triclinic HfO₈TiZr₂ in P-1, (-211) surface plane; r2SCAN; specific surface energy 1.2 J m-2
orthorhombic CrIr₂O₁₂V₃ in Imm2, temperature: 300, grain: 50; Boltzmann equation in r2SCAN+U (remark: without scattering by spins); Tr(κ_ph)/3 at 300 K from the phonon Boltzmann equation at the r2SCAN+U level 16.45 W m-1 K-1; smallest principal value of the lattice thermal conductivity tensor at 300 K from the Boltzmann transport equation with r²SCAN+U 14.63 W m-1 K-1; r2SCAN+U Boltzmann-transport phonon thermal conductivity anisotropy factor (highest/lowest direction) at T = 300 K 1.33; average lattice thermal conductivity at 300 K for a grain size of 50 nm (r2SCAN+U) 4.6 W m-1 K-1
monoclinic O₈ReTi₃ in P2/m; r2SCAN; modulus of rigidity 109 GPa; Young's modulus 282 GPa
orthorhombic disilicon dinitride oxide (Si₂ON₂) in Imm2; r2SCAN; incompressibility 125 GPa
YSc2Al9 in Cmmm; r2SCAN; volume 18 Å3/atom
delafossite AgCoO2 in R-3m, (01-12) surface, no spin; r2SCAN+U; specific surface energy 1.3 J m-2
orthorhombic AlGaInSb₃ in Imm2; a fit to the RPA's screening (on r2SCAN's bands); screening wave vector 1.12 Å⁻¹
D03-ordered CoFe₃; PBEsol; average phonon-limited current spin polarization 75 %; phonon-limited current spin polarization P, maximized over direction 75 %; abs(mean current spin polarization), e–ph scattering only 75 %; e-ph-limited resistivity at 300 K, minimised over current direction 5.67 μΩ cm